Calculated properties

HSE06 gives La2Au2Ga in P4/mbm, #127 a calculated bandgap of 0.00 eV.